First-principles data

Calculations on ScHCl [R-3m] with r²SCAN+rVV10 yield a plasma frequency of 1.39 eV, a rms Fermi velocity of 2.23 ×10⁵ m/s, a resistivity times mean free path of 67.4 ×10⁻¹⁶ Ω m², a lowest plasma frequency of 0.15 eV, a highest plasma frequency of 1.70 eV and a resistivity times mean free path along best axis of 45.4 ×10⁻¹⁶ Ω m².